Ir-substituting W at the [001] symmetric tilt Σ5 (310) grain boundary in CsCl-type IrAl, solute coverage of one atom per 0.85 nm²; PBEsol (remark: not checked against measurements); segregation energy from a substitutional site in bulk IrAl (negative if bound) (most stable site) -0.35 eV